r²SCAN + a Boltzmann size-effect model gives ε1-Cu3Ge in Pmmn ((010) top surface, current in that plane and perpendicular to [100], single crystal with fully diffuse surfaces, with the a axis shorter than b) (remark: not checked against measurements; its bulk resistivity comes from a calculation that missed its lab check) a 295 K resistivity of a square nanowire, 5 nm × 5 nm cross-section of 33.5 μΩ·cm, a 295 K resistivity of a square nanowire, 10 nm × 10 nm cross-section of 21.2 μΩ·cm and a 295 K resistivity of a square nanowire, 20 nm × 20 nm cross-section of 15.0 μΩ·cm.

r²SCAN + a Boltzmann size-effect model predicts that CaZn5 in P6/mmm ((0001)-oriented single crystal, current direction [11-20], completely diffuse boundary scattering at the surfaces) (remark: not checked against measurements; its bulk resistivity comes from a calculation that missed its lab check) has a 295 K resistivity of a square nanowire, 5 nm × 5 nm cross-section of 28.7 μΩ·cm, a 295 K resistivity of a square nanowire, 10 nm × 10 nm cross-section of 22.0 μΩ·cm and a 295 K resistivity of a square nanowire, 20 nm × 20 nm cross-section of 18.3 μΩ·cm.

r²SCAN + a Boltzmann size-effect model predicts that C49 ZrSi2 ((110)-oriented single crystal, current direction [001], completely diffuse boundary scattering at the surfaces) (remark: not checked against measurements; its bulk resistivity comes from a calculation that missed its lab check) has a 295 K resistivity of a square nanowire, 5 nm × 5 nm cross-section of 43.7 μΩ·cm, a 295 K resistivity of a square nanowire, 10 nm × 10 nm cross-section of 28.1 μΩ·cm and a 295 K resistivity of a square nanowire, 20 nm × 20 nm cross-section of 20.0 μΩ·cm.

r²SCAN + a Boltzmann size-effect model gives LiCu2Ge in Fm-3m ((110) surface orientation, in-plane transport direction orthogonal to [1-10], no grain boundaries, purely diffuse surface scattering) (remark: not checked against measurements; its bulk resistivity comes from a calculation that missed its lab check) a 295 K resistivity of a square nanowire, 5 nm × 5 nm cross-section of 27.4 μΩ·cm, a 295 K resistivity of a square nanowire, 10 nm × 10 nm cross-section of 17.4 μΩ·cm and a 295 K resistivity of a square nanowire, 20 nm × 20 nm cross-section of 12.2 μΩ·cm.

r²SCAN + a Boltzmann size-effect model gives RhSi in Pnma ((101)-oriented single crystal, current direction [010], completely diffuse boundary scattering at the surfaces) (remark: not checked against measurements; its bulk resistivity comes from a calculation that missed its lab check) a 295 K resistivity of a square nanowire, 5 nm × 5 nm cross-section of 39.4 μΩ·cm, a 295 K resistivity of a square nanowire, 10 nm × 10 nm cross-section of 31.1 μΩ·cm and a 295 K resistivity of a square nanowire, 20 nm × 20 nm cross-section of 27.2 μΩ·cm.

r²SCAN + a Boltzmann size-effect model gives B20 PtAl in P213 ((111) top surface, current in that plane and perpendicular to [10-1], single crystal with fully diffuse surfaces) (remark: not checked against measurements; its bulk resistivity comes from a calculation that missed its lab check; leaves out conduction by topological surface states) a 295 K resistivity of a square nanowire, 5 nm × 5 nm cross-section of 92.8 μΩ·cm, a 295 K resistivity of a square nanowire, 10 nm × 10 nm cross-section of 58.2 μΩ·cm and a 295 K resistivity of a square nanowire, 20 nm × 20 nm cross-section of 40.3 μΩ·cm.

r²SCAN + a Boltzmann size-effect model gives AuAl in P2_1/m ((011) surface orientation, in-plane transport direction orthogonal to [100], no grain boundaries, purely diffuse surface scattering) (remark: not checked against measurements; its bulk resistivity comes from a calculation that missed its lab check) a 295 K resistivity of a square nanowire, 5 nm × 5 nm cross-section of 27.5 μΩ·cm, a 295 K resistivity of a square nanowire, 10 nm × 10 nm cross-section of 18.6 μΩ·cm and a 295 K resistivity of a square nanowire, 20 nm × 20 nm cross-section of 14.0 μΩ·cm.

r²SCAN + a Boltzmann size-effect model predicts that hcp Ca in P63/mmc (averaged over orientations, single crystal with fully diffuse surfaces) (remark: not checked against measurements) has a 295 K resistivity of a square nanowire, 5 nm × 5 nm cross-section of 42.4 μΩ·cm, a 295 K resistivity of a square nanowire, 10 nm × 10 nm cross-section of 25.7 μΩ·cm, a 295 K resistivity of a square nanowire, 20 nm × 20 nm cross-section of 17.0 μΩ·cm and a 295 K resistivity of a square nanowire, 50 nm × 50 nm cross-section of 11.6 μΩ·cm.